Simulation summary

Calculations on an In atom (neighbours O at 2.06 and 2.10 Å; H at 2.04 Å; nearest metal Zn at 3.03 Å; 2.04 Å from the defect) with the most spin in its sphere at an O vacancy holding one H (charge 0; as H on metal; the missing O was bonded to 1 In, 1 Ga and 1 Zn; nearest metals Ga at 1.7 Å, Zn at 1.9 Å, In at 2.5 Å, In at 3.7 Å and In at 3.9 Å) in amorphous In-Ga-Zn oxide (In:Ga:Zn = 2:1:1) with HSE06 on r2SCAN geometries (remark: not checked against measurements; a learned potential made the glass; it may ionize in a larger cell; this method's Ga and In couplings were 30 to 70% too small in two measured radicals; the isotropic part lacks core polarization; this form is never the stable one in HSE06) yield an isotropic ¹¹⁵In hyperfine coupling of 7746 MHz, a principal ¹¹⁵In hyperfine value (smallest in size) of 7656 MHz, a principal ¹¹⁵In hyperfine value (middle in size) of 7658 MHz and a principal ¹¹⁵In hyperfine value (largest in size) of 7923 MHz.
Calculations on an In atom (neighbours O at 2.06, 2.06, 2.10, 2.16 and 2.35 Å; nearest metal Ga at 3.17 Å; 6.18 Å from the defect) at an O vacancy (charge +1; the missing O was bonded to 1 In, 1 Ga and 2 Zn; nearest metals Ga at 2.0 Å, In at 2.1 Å, Zn at 2.7 Å, Zn at 2.8 Å and In at 3.3 Å) in low-density amorphous InGaZnO₄ (4.75 g/cm³) with r2SCAN (remark: not checked against measurements; a learned potential made the glass; this method's Ga and In couplings were 30 to 70% too small in two measured radicals; the isotropic part lacks core polarization; this form is never the stable one in HSE06) yield an isotropic ¹¹⁵In hyperfine coupling of 91.3 MHz, a principal ¹¹⁵In hyperfine value (smallest in size) of 88.8 MHz, a principal ¹¹⁵In hyperfine value (middle in size) of 89.0 MHz and a principal ¹¹⁵In hyperfine value (largest in size) of 96.0 MHz.